Simulation summary

* reaction of SnCl2 with PH3 to form Sn(PH2)Cl and HCl in the gas phase: ωB97X-D3(BJ) Sn-P distance (new bond in the first product) 2.51 Å, Sn-P Mayer bond order (new bond in the first product) 1.06, Hirshfeld charge on the Sn in the first product 0.37 e, H-Cl distance (new bond in the second product) 1.28 Å, H-Cl Mayer bond order (new bond in the second product) 0.99